{"compound": "barium aluminum platinum silicide (BaAl2PtSi)", "space_group": "I4mm", "method": "optB86b-vdW", "heat of formation [eV atom⁻¹]": -0.74}
{"compound": "tungsten molybdenum silicide (WMoSi2)", "space_group": "P4mm", "method": "r2SCAN", "heat of formation [eV atom⁻¹]": -0.30}